First-principles data

We ran r2SCAN with semicore states on an O atom (bonded to 1 In, 1 Ga and 1 Zn at 1.84 to 2.18 Å) in amorphous InGaZnO4 of low density (5.24 g/cm³) (defect-free, quenched sample 2) (remark: such values missed their lab check; a learned potential made the glass) and found that its ¹⁷O quadrupole coupling constant (C_Q) is -4.36 MHz. When an O atom (bonded to 1 In and 2 Ga at 1.84 to 2.09 Å) in amorphous In-Ga oxide (In:Ga = 1:1) (defect-free, quenched sample 4) is calculated with r2SCAN with semicore states (remark: such values missed their lab check; a learned potential made the glass), the ¹⁷O quadrupole coupling constant (C_Q) is 5.72 MHz. When an O atom (bonded to 1 In and 3 Zn; 3.31 Å from the defect) at an O vacancy (charge 0; the missing O was bonded to 2 In, 1 Ga and 1 Zn; nearest metals In at 1.4 Å, Ga at 1.6 Å, In at 2.5 Å, Zn at 2.6 Å and Ga at 3.7 Å) in amorphous phase of In-Ga-Zn-O with 1:3:2 cation stoichiometry is calculated with LAK on r2SCAN geometries (remark: such values missed their lab check; a learned potential made the glass), the ¹⁷O quadrupole coupling constant (C_Q) is -2.80 MHz. We ran DFT-r2SCAN on an O atom (bonded to 1 In and 2 Ga; 2.89 Å from the defect) at an O vacancy (charge 0; the missing O was bonded to 1 In, 1 Ga and 2 Zn; nearest metals Ga at 1.7 Å, Zn at 1.8 Å, Zn at 1.9 Å, In at 2.6 Å and Ga at 3.3 Å) in amorphous In-Ga-Zn oxide (In:Ga:Zn = 3:1:2) (remark: such values missed their lab check; a learned potential made the glass) and found that its ¹⁷O quadrupole coupling constant (C_Q) is 5.95 MHz and its EFG asymmetry parameter η is 0.45. We ran HSE06 on r2SCAN geometries on an O atom (bonded to 1 Ga and 3 Zn at 1.84 to 2.07 Å) in amorphous In-Ga-Zn oxide (In:Ga:Zn = 1:3:6) (defect-free, quenched sample 3) (remark: such values missed their lab check; a learned potential made the glass) and found that its ¹⁷O quadrupole coupling constant (C_Q) is -2.09 MHz. When an O atom (bonded to 2 In and 1 Zn; 3.16 Å from the defect) at interstitial H (charge -1; as a hydroxyl; nearest metals In at 2.5 Å, Zn at 2.5 Å, In at 2.6 Å, In at 2.6 Å and Zn at 2.7 Å) in amorphous phase of In-Ga-Zn-O with 2:1:1 cation stoichiometry is calculated with DFT-r2SCAN (remark: such values missed their lab check; a learned potential made the glass; metals trap two of the electrons, and in HSE06 such forms are almost never as stable as charge +1), the ¹⁷O quadrupole coupling constant (C_Q) is 3.97 MHz and the EFG asymmetry parameter η is 0.59. We ran HSE06 on r2SCAN geometries on an O atom (bonded to 1 In and 2 Ga; 2.38 Å from the defect) at interstitial H (charge -1; as H on metal; nearest metals In at 1.8 Å, Ga at 1.8 Å, Zn at 2.8 Å, Ga at 3.0 Å and In at 3.1 Å) in amorphous phase of In-Ga-Zn-O with 2:3:1 cation stoichiometry (remark: such values missed their lab check; a learned potential made the glass; usually not the lowest form at this charge) and found that its ¹⁷O quadrupole coupling constant (C_Q) is 6.14 MHz. We ran DFT-r2SCAN on an O atom (bonded to 3 In and 1 Ga at 1.85 to 2.35 Å) in amorphous InGaO_x (In/Ga = 3/1) (no defects, quench #1) (remark: such values missed their lab check; a learned potential made the glass) and found that its ¹⁷O quadrupole coupling constant (C_Q) is -3.24 MHz and its EFG asymmetry parameter η is 0.60.